Calculated properties

Ba-Au compound Ba₃Au (R-3m), (11-20) face, 11.5 Å slab | HSE06 | density of states N(E) averaged over approximately E_F ± 0.2 eV 1.002 states/eV per atom
Ca-Y-Ag compound Ca₂Y₄Ag₃ (Amm2) | WC | density of states N(E) averaged over approximately E_F ± 0.4 eV 0.993 states/eV per atom